Simulation summary

We ran B3LYP-D4/C-PCM on the second transition state in the aqueous cleavage of the Hf-O bond of HfF3-OSi(OH)3 (a cluster model of a silicate of Hf) by H2O2 (keeping its O-O bond) (3 further explicit waters, etchant at 1 mol/L, a path on which the metal first binds the new group; at this point: 2 H transfers) and found that its r(Hf–O_leaving) is 2.212 Å and its absolute value of the imaginary frequency is 558 cm-1.
We ran rev-vdW-DF2 on an adatom of W on free-standing monolayer WSe2 (2H) under 2% biaxial tension (remark: the same atoms are lower as another defect; not checked against measurements) and found that its neutral-state formation energy with body-centred cubic tungsten as the reference phase is 5.62 eV, its E^f(q = 0) at the W-rich limit is 5.62 eV and its E^f(q = 0) at the Se-rich limit is 7.07 eV.
We ran RPBE + Boltzmann transport on CsCl-type MgRh (No. 221) (remark: the same calculation in r2SCAN missed its lab check) and found that its phonon contribution to the electrical resistivity at 295 K is 5.00 uOhm cm, its phonon contribution to the electrical resistivity at 373 K is 6.48 uOhm cm and its phonon contribution to the electrical resistivity at 673 K is 12.3 uOhm cm.
We ran r²SCAN+rVV10 on one Ti adatom on free-standing monolayer h-BN with a four-atom hole (one N and its three neighbours) whose 6 rim atoms each carry one H (remark: this method missed its lab check) and found that its E_sheet + E_free atom − E_sheet+atom at the most stable site is 0.91 eV, its transition-state energy for penetration relative to the free atom is 0.16 eV, its lowest-energy-site energy with respect to bulk titanium is 3.97 eV, its ΔETS for passing through the sheet (ref. bulk Ti) is 5.03 eV, its relative energy of the deepest site (zero: adatom on pristine sheet) is -0.07 eV and its energy of the penetration transition state referenced to the adatom on the pristine sheet is 0.99 eV.